- orthorhombic ordered Hf$_{0.25}$Zr$_{0.75}$Co [Pmmm], neutral vacancy on the Zr sublattice (V$_\text{Zr}$) (site 2 of 2), 32 atoms per supercell, pure elements as reference: HSE06 (remark: doubtful: it includes the strain energy of another functional's geometry) formation enthalpy -0.24 eV
- rhombohedral CdInAsS(11$\bar{2}$0) surface [R3m], film 8.5 angstroms in thickness: EV93 CBM depth below vacuum 3.52 eV
- lithium ruthenium tin oxide (Li2RuSnO6) [#34], (100) slab, 7.4 Å thin film: PBEsol D(E) averaged from about 0.2 eV below to about 0.2 eV above E$_{F}$ 0.304 states/eV per atom, spin polarization ratio near the Fermi energy -9.19 %, maximum local spin moment 1.471 μ_B
- orthorhombic PtNiCu$_{3}$(010) surface [Imm2], film 3.5 angstroms in thickness: HSE06 (remark: doubtful: it includes the strain energy of another functional's geometry) γ$_{surf}$ 1.35 J/m²
- tetragonal Nb$_{5}$Te$_{4}$ [I4/m]: r2SCAN D(E) averaged from about 0.4 eV below to about 0.4 eV above E$_{F}$ 0.601 states/eV per atom
- CuHg2InSe4 [Cm]: PBEsol VRH shear modulus G 17.01 GPa, isotropic Young's modulus in the Voigt–Reuss–Hill (VRH) scheme 46.10 GPa, ν$_{VRH}$ 0.355, speed of sound (longitudinal, polycrystalline) 3.274 km s⁻¹, shear sound speed (polycrystalline) 1.551 km s⁻¹, θ$_{D}$^el 174.7 K
- rhombohedral Nb$_{3}$N$_{2}$ [R$\bar{3}$c]: HISS calculated band gap E$_{g}$ 0.00 eV
- BaCa3Ge2 [Pmc21], (110) surface, 13.0 Å film: optPBE-vdW CBM depth below vacuum 2.46 eV
- Rb4Au2O [P-1]: PBEsol calculated widest gap in the density of states around E$_{F}$ 0.582 eV, calculated HOMO-LUMO energy gap ΔE$_{HL}$ 0.582 eV
- tetragonal RbAuC$_{2}$ [P4/mmm], neutral interstitial Cu (Cu$_\text{i}$), 32-atom supercell: r2SCAN largest displacement of a host atom 0.982 angstrom
- trigonal TlCoBiCl$_{6}$ [P312], O replacing Cl (O$_\text{Cl}$), substitution level 1/18: HSE06 calculated widest gap in the density of states around E$_{F}$ 2.466 eV, calculated HOMO-LUMO energy gap ΔE$_{HL}$ 2.466 eV, total spin moment per cell 10 μ_B, maximum local spin moment 2.873 μ_B
- orthorhombic Sr$_{2}$Cu$_{3}$O$_{5}$ [Cmmm], In replacing Cu (In$_\text{Cu}$) (site 1 of 2), substitution level 1/12: r2SCAN ΔE$_{sub}$ -0.84 eV
- Nb2WMo6 [C2/m]: WC D(E) averaged from about 0.2 eV below to about 0.2 eV above E$_{F}$ 0.530 states/eV per atom
- monoclinic VSiO$_{3}$(001) surface [C2/c], film 5.0 angstroms in thickness: HSE03 (remark: not the ground state) CBM depth below vacuum 3.74 eV
- triclinic Rb$_{3}$RhF$_{6}$ [P$\bar{1}$]: PBEsol+DMFT maximum PM-phase persistent d-shell moment 0.023 μ_B, highest instantaneous on-site magnetic moment of the d electrons 0.790 μ_B
- Cu2HgSnSe3S [Cm]: MACE-MPA-0 (machine-learned potential) shear sound speed (polycrystalline) 1.718 km s⁻¹, θ$_{D}$^el 197.7 K
- Ti2ZnN [P63/mmc], S substituting for N, 1 in 8: PBEsol D(E) averaged from about 0.4 eV below to about 0.4 eV above E$_{F}$ 0.565 states/eV per atom
- tetragonal SrRhGe$_{3}$(100) surface [I4mm], film 4.4 angstroms in thickness: r2SCAN average nearest-neighbor distance ⟨d$_{NN}$⟩ 2.606 angstrom, film thickness (nucleus to nucleus) 2.630 angstrom, closest atom–atom distance 2.436 angstrom
- orthorhombic ordered BeZn$_{0.25}$Cd$_{0.75}$S$_{0.5}$Te$_{1.5}$ [Fmm2]: PBEsol calculated band gap E$_{g}$ 1.24 eV
- GeBi4Se7 [P-3m1], Br substituting for Se (site 1 of 4), 1 in 21: r2SCAN+rVV10 ΔE$_{sub}$ 0.17 eV
- M-type GdTaO$_{4}$ [C2/c], Sc replacing Gd (Sc$_\text{Gd}$), substitution level 1/4: DD-r2SCANH calculated widest gap in the density of states around E$_{F}$ 6.168 eV, calculated HOMO-LUMO energy gap ΔE$_{HL}$ 6.168 eV, total spin moment per cell 21 μ_B, maximum local spin moment 6.949 μ_B
- rhombohedral NbCoNi$_{3}$Ag [R3m]: PET-OMat-S (machine-learned potential) VRH shear modulus G 86.35 GPa, isotropic Young's modulus in the Voigt–Reuss–Hill (VRH) scheme 222.8 GPa, highest Gamma-point phonon wavenumber of the calculated cell 382.3 cm⁻¹, E$_{mix}$ (ref. NbCo$_{4}$Ag and NbNi$_{4}$Ag, both F$\bar{4}$3m) 19.76 meV/atom, ν$_{VRH}$ 0.290, speed of sound (longitudinal, polycrystalline) 5.557 km s⁻¹
- MgV$_{5}$Ru$_{6}$, slab cut parallel to the (001) plane, approx. thickness: 13 Å, orientation: {110} (parent cubic basis), substitution: Os for outermost Ru: PBEsol average nearest-neighbor distance ⟨d$_{NN}$⟩ 2.522 angstrom, vertical distance between the top and bottom atoms 10.79 angstrom, nearest-neighbour separation between a substitutional atom and the host film 2.419 angstrom
- orthorhombic Ni$_{3}$Cu$_{2}$Ga [Cmmm]: PBEsol lowest ω$_{opt}$(Γ) (< 0 if imaginary) 135.5 cm⁻¹
- Ni3Sn-type UPt$_{3}$(10$\bar{1}$0) surface, film 9.8 angstroms in thickness: PBEsol average nearest-neighbor distance ⟨d$_{NN}$⟩ 2.770 angstrom, film thickness (nucleus to nucleus) 7.994 angstrom, closest atom–atom distance 2.725 angstrom
- monoclinic Y$_{2}$LuScO$_{6}$(010) surface [P2$_{1}$/c], film 5.5 angstroms in thickness: HISS calculated band gap E$_{g}$ 5.11 eV
- tetragonal Pd$_{4}$Zn$_{2}$GaSn [P4/mmm], neutral Ga-on-Zn antisite defect (Ga$_\text{Zn}$) (14-fold site), 32-atom supercell: PBEsol (remark: doubtful: the average over energy may be far from the value at the Fermi level itself, and can even change the other way) D(E) averaged from about 0.4 eV below to about 0.4 eV above E$_{F}$ 0.394 states/eV per atom
- hexagonal HfN [P6$_{3}$/mmc]: AM05 D(E) averaged from about 0.4 eV below to about 0.4 eV above E$_{F}$ 0.244 states/eV per atom
- Pd5SnTe2, neutral Te-on-Pd antisite (12-fold site) in a sheet, 32-atom cell: r2SCAN vertical distance between the top and bottom atoms 7.460 angstrom, mean radial displacement of the defect's first coordination shell (positive outward) 0.078 angstrom, largest displacement of a host atom 0.167 angstrom
- monoclinic ordered Si$_{0.5}$Ge$_{0.375}$Sn$_{0.125}$ [C2], C replacing Sn (C$_\text{Sn}$), substitution level 1/6: r2SCAN cell parameter a 7.914 angstrom, unit-cell parameter b 11.19 angstrom, lattice constant c 3.951 angstrom, average nearest-neighbor distance at the 4-coordinate dopant site 2.017 angstrom, volume change per atom -3.916 %
- rhombohedral NaAgTl$_{2}$F$_{6}$ [R3], Cd replacing Tl (Cd$_\text{Tl}$) (6-fold site), substitution level 1/6: HSE06 cell parameter a 6.184 angstrom, lattice constant c 16.06 angstrom, average nearest-neighbor distance at the 6-coordinate dopant site 2.275 angstrom, volume change per atom -1.911 %
- tetragonal Zr$_{3}$Al$_{2}$ [P4$_{2}$/mnm]: EAM (force field) V/N 21.1 Å³ per atom